DFT results

Task: estimate the PBEsol result for a 180° domain wall of (100) orientation in ZrO2 in its polar orthorhombic Pca2_1 structure (with the tetragonal pattern reversed and the polar layers in register, strained across the polar axis by -3% along a and 0% along b) (remark: not checked against measurements).
Answer: domain wall energy 168.7 mJ/m², DW motion barrier, whole wall one step, O crossing the cation plane 38.3 mJ/m² and change in P across the wall, with O moving through the cation plane 132.2 μC cm⁻²